{"compound": "strontium copper vanadium oxide (SrCuV₂O₇)", "space_group": "Pnma, #62", "system": "(100) slab, Sr termination above 2 O", "method": "r2SCAN", "direction-averaged surface stress (tensile positive) [N/m]": 0.1}
{"compound": "(001)-oriented Pr₅B₂C₅ surface", "space_group": "P4/ncc, #130", "system": "Pr₄C termination above 4 C", "method": "r2SCAN", "direction-averaged surface stress (tensile positive) [N/m]": 3.0}
{"compound": "tantalum molybdenum nitride (TaMoN)", "space_group": "P4/nmm, #129", "system": "(001) slab, N termination above Ta", "method": "r2SCAN", "direction-averaged surface stress (tensile positive) [N/m]": 4.5}
{"compound": "Mn-Pt compound MnPt₅", "space_group": "C2/m, #12", "system": "(110) slab, a half layer of Mn termination above Pt", "method": "r2SCAN", "direction-averaged surface stress (tensile positive) [N/m]": 2.2}
{"compound": "bismuth platinum oxide (Bi₃PtO₇)", "space_group": "C222₁, #20", "system": "(010) slab, a half layer of O termination above 2 Bi, a half layer of O and 4 O", "method": "r2SCAN", "direction-averaged surface stress (tensile positive) [N/m]": 1.4}
{"compound": "Zr-Zn compound Zr₂Zn", "space_group": "I4/mmm, #139", "system": "(001) slab, Zr termination above Zn", "method": "r2SCAN", "direction-averaged surface stress (tensile positive) [N/m]": 2.4}
{"compound": "(010)-oriented KC₆O₃NH₂Cl₂ surface", "space_group": "P1̄, #2", "system": "O termination above H", "method": "r2SCAN+rVV10", "direction-averaged surface stress (tensile positive) [N/m]": 0.0}
{"compound": "scandium zinc nitride (Sc₃ZnN)", "space_group": "Pm3̄m, #221", "system": "(111) slab, a half layer of N termination above Sc₃Zn", "method": "r2SCAN", "direction-averaged surface stress (tensile positive) [N/m]": -0.1}